Computed values

| crystal | space group | method | ΔEf [eV/atom] |
|---|---|---|---|
| La2RuZn3 | R-3m | LDA | -0.26 |